Compound	System	Theory	WBI(Si–O_leaving)	IAO partial charge of the central Si [e]	Leaving-oxygen IAO charge [e]
first intermediate of Si-O bond rupture by H2O in Si(OH)2F-OSiH3 (cluster representation of SiO2) in aqueous solution	4 further explicit waters, in pure water, associative path; at this point: adduct	ωB97M-V/SMD//B3LYP-D4	0.68	1.92	-1.03